yttrium aluminum garnet (Y₃Al₅O₁₂) by PBEsol → electronic permittivity 3.67; vs experimental value: electronic permittivity 3.5 (garnet)
perovskite potassium trifluorocuprate(II) in I4/mcm by HSE06 → energy of formation -2.32 eV/atom